{"compound": "bare Ru(0001)", "system": "reaction HfCl4 → HfCl4* (between the inhibitors) at a full inhibitor layer of butyltrihydroxysilane (bound by Si(nBu)(OH)3 → SiC4H11O3* + ½ H2; 5.1 per nm²), less one molecule per cell,, 1.57 nm² cell", "method": "optB88-vdW//r2SCAN+rVV10", "remark": "not checked against measurements; the reference layer relaxed to a lower form; the top may be a constrained point on the way into the layer", "energy of the transition state with respect to the separated reactants [eV]": 0.34, "energy barrier with respect to the adsorbed state [eV]": 0.92}
{"compound": "clean W(110)", "system": "reaction [C2H3O2]* + Hf(MeCp)2Me2 → Me* + [C2H3O2]Hf(MeCp)2Me* (Hf(MeCp)2Me2 = dimethylbis(methylcyclopentadienyl)hafnium) at a full inhibitor layer of acetic acid (bound by AcOH → C2H3O2* + ½ H2; 7.4 per nm²), lateral cell area: 1.48 nm²", "method": "optB88-vdW//r2SCAN+rVV10", "remark": "not checked against measurements; from a constrained structure, not a true saddle", "energy of the transition state with respect to the separated reactants [eV]": 6.55}
{"compound": "bare TiN(100)", "system": "reaction Ru(EtCp)2 → C14H17Ru* + H* (by C-H scission, on the surface's metal atoms; Ru(EtCp)2 = bis(ethylcyclopentadienyl)ruthenium) at a full inhibitor layer of butylsilane (bound by SiH3(nBu) → SiC4H11* + ½ H2; 5.6 per nm²), 1.78 nm² cell", "method": "optB88-vdW//r2SCAN+rVV10", "remark": "not checked against measurements; a structure isn't fully relaxed; from a constrained structure, not a true saddle; the inhibitors move aside, over an unknown barrier", "energy of the transition state with respect to the separated reactants [eV]": 6.30, "energy barrier with respect to the adsorbed state [eV]": 6.93, "ΔE_TS, inhibited minus uninhibited surface, each at its best site [eV]": 6.08}
{"compound": "amorphous WO3 with 4.1 OH per nm² (a model of tungsten's native oxide), carrying the product of Mo(C6H6)2 → Mo(C6H6)* + C6H6", "system": "reaction Mo(C6H6)* + H2 → Mo(H2)* + C6H6, 1.46 nm² cell", "method": "r2SCAN+rVV10", "remark": "not checked against measurements; a lower path may exist; one patch of a glass that a learned potential made; the precursor's own reaction is doubtful; the products lie above the transition state; the reference surface relaxed to a lower form", "energy of the transition state with respect to the separated reactants [eV]": 0.63}
{"compound": "amorphous SiO₂ surface bearing 4.1 OH groups per nm²", "system": "reaction O-H* + MoO2Cl2 → O-MoO2Cl* + HCl at a full inhibitor layer of (dimethylamino)dimethyl(3,3,3-trifluoropropyl)silane (bound by SiMe2(C2H4CF3)(NMe2) + H* → SiC5H10F3* + C2H7N; 2.1 per nm²), less one molecule per cell,, lateral cell area: 1.45 nm²", "method": "r2SCAN+rVV10", "remark": "not checked against measurements; one patch of a glass that a learned potential made; the slab has a lower form", "energy of the transition state with respect to the separated reactants [eV]": 0.03, "energy barrier with respect to the adsorbed state [eV]": 0.81, "reaction energy to the adsorbed products, relative to the separated reactants [eV]": -0.16, "reaction energy between isolated reactants and isolated products [eV]": -0.10}
{"compound": "amorphous HfO₂ surface bearing 6.7 OH groups per nm²", "system": "reaction O-H* + HfCpCl3 → O-HfCl3* + CpH (HfCpCl3 = trichloro(cyclopentadienyl)hafnium) at a full inhibitor layer of butanethiol (bound by BuSH + OH* → C4H9S* + H2O; 3.3 per nm²), less one molecule per cell,, lateral cell area: 1.19 nm²", "method": "r2SCAN+rVV10", "remark": "not checked against measurements; one patch of a glass that a learned potential made", "energy of the transition state with respect to the separated reactants [eV]": 0.07, "energy barrier with respect to the adsorbed state [eV]": 1.56, "ΔE_TS, inhibited minus uninhibited surface, each at its best site [eV]": 1.30, "reaction energy to the adsorbed products, relative to the separated reactants [eV]": -0.45, "reaction energy between isolated reactants and isolated products [eV]": -0.68}
{"compound": "wz-CoO(0001) with 5.7 bridging OH nm⁻², as a model of the native oxide on cobalt", "system": "reaction Ru(tmm)(CO)3 → C7H5O3Ru* + H* (by C-H scission, and then H2O leaves to the gas; Ru(tmm)(CO)3 = tricarbonyl(trimethylenemethane)ruthenium) at a full inhibitor layer of butylphosphonic acid (bound by BuPO3H2 → PC4H10O3* + H*; 2.8 per nm²), lateral cell area: 1.40 nm²", "method": "optB88-vdW//r2SCAN+rVV10", "remark": "not checked against measurements; from a constrained structure, not a true saddle; the highest top is that of the by-product's leaving; this method nearly closes the oxide's gap", "energy of the transition state with respect to the separated reactants [eV]": 2.12, "energy barrier with respect to the adsorbed state [eV]": 2.97, "energy of an earlier top, at which the bonds change (relative to the separated reactants) [eV]": 1.53}
{"compound": "amorphous Al₂O₃ surface bearing 7.2 OH groups per nm²", "system": "reaction WOCl4 → WOCl3* + Cl* at a full inhibitor layer of aniline (bound by aniline + OH* → C6H6N* + H2O; 4.5 per nm²), less one molecule per cell,, lateral cell area: 1.11 nm²", "method": "optB88-vdW//r2SCAN+rVV10", "remark": "not checked against measurements; from a constrained structure, not a true saddle; one patch of a glass that a learned potential made; the slab has a lower form", "energy of the transition state with respect to the separated reactants [eV]": 1.21, "energy barrier with respect to the adsorbed state [eV]": 2.12, "ΔE_TS, inhibited minus uninhibited surface, each at its best site [eV]": 2.23}
{"compound": "bare Cu(111)", "system": "reaction [C5H4N]* + Ru(chd)(CO)3 → [C5H4N]Ru(chd)(CO)2* + CO (Ru(chd)(CO)3 = tricarbonyl(1,3-cyclohexadiene)ruthenium) at a full inhibitor layer of pyridine (bound by pyridine → C5H4N* + ½ H2; 4.7 per nm²), 1.48 nm² cell", "method": "optB88-vdW//r2SCAN+rVV10", "remark": "not checked against measurements; a surface atom is drawn up, over an unknown barrier; from a constrained structure, not a true saddle", "energy of the transition state with respect to the separated reactants [eV]": 2.48, "energy barrier with respect to the adsorbed state [eV]": 3.06}
{"compound": "amorphous Si₃N₄ with surface densities of 4.3 NH₂ and 4.3 NH per nm²", "system": "reaction N-H* + Hf(NMe2)4 → N-Hf(NMe2)3* + HNMe2 (Hf(NMe2)4 = tetrakis(dimethylamido)hafnium) at a full inhibitor layer of 1,2-ethanedithiol (bound by ethanedithiol + NH2* → C2H5S2* + NH3; 3.4 per nm²), lateral cell area: 1.16 nm²", "method": "ωB97M-V//r2SCAN+rVV10", "remark": "not checked against measurements; an unconfirmed saddle; its edge-sharing tetrahedra may be unusually reactive; one patch of a glass that a learned potential made; the reference layer relaxed to a lower form; the slab has a lower form", "energy of the transition state with respect to the separated reactants [eV]": 1.10, "energy barrier with respect to the adsorbed state [eV]": 2.01, "ΔE_TS, inhibited minus uninhibited surface, each at its best site [eV]": 2.09}